Simulation summary

Q: What does DFT-PBE give for PbLaFe2O6 (R32)?
A: The magnetic moment is 0.67 μ_B/atom.